First-principles data

According to RPBE, the (21-31) twin boundary in hcp ruthenium containing titanium impurities (1.07 solutes per nm² of boundary) (remark: the same calculation in r2SCAN missed its lab check) has an E_seg at the most stable site (reference: most stable site in bulk Ru, negative = bound) of -0.48 eV.